Simulation summary

compound & case & method & remark & result \\
\hline
amorphous In-Zn-O with In:Zn = 5:1 & O atom (of a hydroxyl; neighbours In at 2.23 Å (which has 6 O), In at 2.26 Å (5 O), In at 2.28 Å (5 O); H at 0.984 Å; 0.98 Å from the defect) at interstitial H (charge +1; as a hydroxyl; nearest metals In at 2.4 Å, In at 2.6 Å, Zn at 2.8 Å, In at 2.8 Å and In at 2.8 Å), broadening width 1 eV, energies corrected to reproduce the experimental peak in ZnO & r2SCAN with half a core hole & such values missed their lab check; a learned potential made the glass & onset of the O K-edge absorption (where the cross-section reaches 0.25 Mb) 533.43 eV; centroid of the O K-edge absorption (over 528 to 548 eV) 539.79 eV; peak energy of the O K-edge absorption (1st of 3 peaks) 536.5 eV; peak energy of the O K-edge absorption (2nd of 3 peaks) 538.7 eV; peak energy of the O K-edge absorption (3rd of 3 peaks) 540.3 eV \\
amorphous In-Ga-Zn oxide (In:Ga:Zn = 1:4:1) & O atom (neighbours Ga at 1.79 Å (which has 4 O), Zn at 1.93 Å (4 O), Zn at 1.95 Å (5 O)), defect-free, quenched sample 7, 1 eV broadening, energy scale calibrated to ZnO's measured peak & LAK with a full core hole on r2SCAN geometries & such values missed their lab check; a learned potential made the glass & onset of the O K-edge absorption (where the cross-section reaches 0.25 Mb) 532.10 eV; centroid of the O K-edge absorption (over 528 to 548 eV) 538.87 eV; peak energy of the O K-edge absorption (1st of 4 peaks) 536.9 eV; peak energy of the O K-edge absorption (2nd of 4 peaks) 538.8 eV; peak energy of the O K-edge absorption (3rd of 4 peaks) 542.2 eV; peak energy of the O K-edge absorption (4th of 4 peaks) 545.4 eV \\
amorphous Ga-Zn oxide (Ga:Zn = 1:5) & O atom (neighbours Zn at 1.87 Å (which has 3 O), Zn at 1.89 Å (4 O), Zn at 1.89 Å (4 O), Zn at 2.20 Å (5 O); 3.66 Å from the defect) at an O vacancy (charge +2; the missing O was bonded to 4 Zn; nearest metals Zn at 2.3 Å, Zn at 2.4 Å, Zn at 2.6 Å, Zn at 3.3 Å and Zn at 3.4 Å), 1 eV broadening, energy scale calibrated to ZnO's measured peak & r2SCAN with a full core hole & such values missed their lab check; a learned potential made the glass & onset of the O K-edge absorption (where the cross-section reaches 0.25 Mb) 532.02 eV; centroid of the O K-edge absorption (over 528 to 548 eV) 538.81 eV; peak energy of the O K-edge absorption (1st of 4 peaks) 533.9 eV; peak energy of the O K-edge absorption (2nd of 4 peaks) 537.2 eV; peak energy of the O K-edge absorption (3rd of 4 peaks) 541.4 eV; peak energy of the O K-edge absorption (4th of 4 peaks) 545.2 eV \\
amorphous Ga-Zn oxide (Ga:Zn = 1:1) & O atom (neighbours Ga at 1.83 Å (which has 4 O), Ga at 1.92 Å (5 O), Zn at 1.93 Å (5 O)), defect-free, quenched sample 1, 1 eV broadening, energy scale calibrated to ZnO's measured peak & LAK with a full core hole on r2SCAN geometries & such values missed their lab check; a learned potential made the glass & onset of the O K-edge absorption (where the cross-section reaches 0.25 Mb) 532.30 eV; centroid of the O K-edge absorption (over 528 to 548 eV) 538.90 eV; peak energy of the O K-edge absorption (1st of 3 peaks) 534.7 eV; peak energy of the O K-edge absorption (2nd of 3 peaks) 539.5 eV; peak energy of the O K-edge absorption (3rd of 3 peaks) 544.0 eV \\
a-InGaZnO4 model prepared by cooling at 3 K/ps & O atom (neighbours Ga at 1.86 Å (which has 4 O), Ga at 1.89 Å (4 O), In at 2.17 Å (4 O); 2.4 Å from the defect) at an O vacancy (charge 0; the missing O was bonded to 2 In and 1 Ga; nearest metals In at 1.4 Å, In at 2.3 Å, Ga at 2.4 Å, In at 3.1 Å and Zn at 3.2 Å), broadening width 1 eV, energies corrected to reproduce the experimental peak in ZnO & LAK with a full core hole on r2SCAN geometries & such values missed their lab check; a learned potential made the glass & onset of the O K-edge absorption (where the cross-section reaches 0.25 Mb) 531.86 eV; centroid of the O K-edge absorption (over 528 to 548 eV) 538.71 eV; peak energy of the O K-edge absorption (1st of 3 peaks) 535.7 eV; peak energy of the O K-edge absorption (2nd of 3 peaks) 538.5 eV; peak energy of the O K-edge absorption (3rd of 3 peaks) 544.8 eV \\
a-InGaZnO (In:Ga:Zn = 1:1:2) & O atom (neighbours Zn at 1.92 Å (which has 4 O), Zn at 2.01 Å (3 O), Zn at 2.07 Å (4 O), Zn at 2.13 Å (4 O); 2.49 Å from the defect) at an O vacancy (charge 0; the missing O was bonded to 1 In and 3 Zn; nearest metals In at 1.6 Å, Zn at 1.8 Å, Zn at 2.3 Å, Zn at 2.4 Å and Ga at 3.6 Å), broadening width 1 eV, energies corrected to reproduce the experimental peak in ZnO & r2SCAN with half a core hole & such values missed their lab check; a learned potential made the glass & onset of the O K-edge absorption (where the cross-section reaches 0.25 Mb) 531.77 eV; centroid of the O K-edge absorption (over 528 to 548 eV) 538.53 eV; peak energy of the O K-edge absorption (1st of 4 peaks) 534.0 eV; peak energy of the O K-edge absorption (2nd of 4 peaks) 536.9 eV; peak energy of the O K-edge absorption (3rd of 4 peaks) 540.3 eV; peak energy of the O K-edge absorption (4th of 4 peaks) 546.2 eV \\
amorphous In-Ga oxide (In:Ga = 3:1) & O atom (neighbours In at 2.07 Å (which has 6 O), In at 2.09 Å (6 O), In at 2.19 Å (6 O)), defect-free, quenched sample 8, 1 eV broadening, energy scale calibrated to ZnO's measured peak & r2SCAN with half a core hole & such values missed their lab check; a learned potential made the glass & onset of the O K-edge absorption (where the cross-section reaches 0.25 Mb) 530.73 eV; centroid of the O K-edge absorption (over 528 to 548 eV) 538.43 eV; peak energy of the O K-edge absorption (1st of 4 peaks) 533.1 eV; peak energy of the O K-edge absorption (2nd of 4 peaks) 538.2 eV; peak energy of the O K-edge absorption (3rd of 4 peaks) 544.3 eV; peak energy of the O K-edge absorption (4th of 4 peaks) 546.0 eV \\
a-InGaZnO (In:Ga:Zn = 2:3:1) & O atom (neighbours Ga at 1.91 Å (which has 5 O), Ga at 1.92 Å (6 O), Ga at 1.96 Å (6 O)), defect-free, melt-quenched sample 4, broadened by 1 eV, energy scale aligned to the experimental peak of ZnO & r2SCAN with a full core hole & such values missed their lab check; a learned potential made the glass & onset of the O K-edge absorption (where the cross-section reaches 0.25 Mb) 532.88 eV; centroid of the O K-edge absorption (over 528 to 548 eV) 538.99 eV; peak energy of the O K-edge absorption (1st of 3 peaks) 534.5 eV; peak energy of the O K-edge absorption (2nd of 3 peaks) 538.9 eV; peak energy of the O K-edge absorption (3rd of 3 peaks) 541.7 eV \\
amorphous Ga-Zn-O with Ga:Zn = 1:2 & mean spectrum of 8 random O atoms, defect-free, melt-quenched sample 2, broadened by 1 eV, energy scale aligned to the experimental peak of ZnO & LAK with a full core hole on r2SCAN geometries & such values missed their lab check; a learned potential made the glass & onset of the O K-edge absorption (where the cross-section reaches 0.25 Mb) 532.28 eV; centroid of the O K-edge absorption (over 528 to 548 eV) 538.59 eV; peak energy of the O K-edge absorption (the only peak) 534.4 eV \\
amorphous Ga-Zn-O with Ga:Zn = 2:1 & O atom (neighbours Zn at 1.88 Å (which has 4 O), Zn at 1.91 Å (4 O), Zn at 1.95 Å (5 O); 2.32 Å from the defect) at an O vacancy (charge 0; the missing O was bonded to 2 Ga and 2 Zn; nearest metals Ga at 1.4 Å, Ga at 1.6 Å, Zn at 2.1 Å, Zn at 2.6 Å and Ga at 3.4 Å), broadening width 1 eV, energies corrected to reproduce the experimental peak in ZnO & LAK with a full core hole on r2SCAN geometries & such values missed their lab check; a learned potential made the glass & onset of the O K-edge absorption (where the cross-section reaches 0.25 Mb) 531.24 eV; centroid of the O K-edge absorption (over 528 to 548 eV) 538.74 eV; peak energy of the O K-edge absorption (1st of 4 peaks) 535.0 eV; peak energy of the O K-edge absorption (2nd of 4 peaks) 539.6 eV; peak energy of the O K-edge absorption (3rd of 4 peaks) 541.9 eV; peak energy of the O K-edge absorption (4th of 4 peaks) 545.6 eV \\